| Crystal | Symmetry | Method | Shortest P nearest-neighbour distance [Å] | d_max from P to its first coordination shell [Å] |
|---|---|---|---|---|
| As1 Nb3 P2 | No. 5 | r²SCAN | 2.518 | 2.583 |